Calculated properties

Task: estimate the r2SCAN shifted to the HSE06 gap result for CdCa2SrF8 (No. 47).
Answer: static refractive index n(0) 1.49, high-frequency dielectric constant 2.23, refractive index n (λ = 589 nm) 1.50, long-wavelength Δn 0.002, Δn(589 nm) 0.002 and Abbe's number 92

Q: What does r2SCAN shifted to the HSE06 gap give for ZnBa2Si2O7 (No. 15)?
A: The static refractive index n(0) is 1.70, the high-frequency dielectric constant is 2.90, the refractive index n (λ = 589 nm) is 1.72, the long-wavelength Δn is 0.017, the Δn(589 nm) is 0.017 and the Abbe's number is 61.